Within HSE06 hybrid DFT, a monoclinic Fe$_2$Ir(001) slab (C2/m, monoclinic) (17.5 Å thick layer) (remark: doubtful: it includes the strain energy of another functional's geometry) is found to have a specific surface energy of 2.46 J m-2.